First-principles data

2×1 reconstruction of the Si<sub>0.5</sub>Ge<sub>0.5</sub> (100) surface terminated with one hydrogen per dimerized atom, reaction Ge-H* + Ge2H6 → Ge-GeH2(GeH3)* + H2, 1.22 nm² surface unit cell, gas-phase pressure of 10 Pa
functional: transition-state theory on optB88-vdW//r2SCAN+rVV10
remark: r2SCAN+rVV10 missed its lab check on sticking probabilities; a lower path may exist; one random arrangement of the alloy
activation energy for reaction out of the adsorbed state from the Arrhenius equation at 250 °C: 1.73 eV
log10[k(250 °C)/s⁻¹] for the adsorbed precursor state reacting: -4.3
log10 k<sub>r</sub> (reverse reaction, k<sub>r</sub> in s⁻¹) at 250 °C: -10.2
log10 of the reaction probability per surface collision at 250 °C: -16.7

IGZO (InGaZnO<sub>4</sub>) (space group P2/m, No. 10), Re substitutional on Ga (Re<sub>Ga</sub>), cation-ordered structure, total magnetic moment 1 μB for q = +3 and 2 μB for q = +2
functional: HISS
remark: such values missed their lab check
vertical transition energy for radiative electron capture, initial charge state +3: 1.45 eV
vertical photoionization energy for electron emission from charge state +2: 3.69 eV
E<sub>em</sub> for hole capture at q = +2 (vertical, if radiative): 0.36 eV
vertical photoionization energy for hole emission from charge state +3: 2.59 eV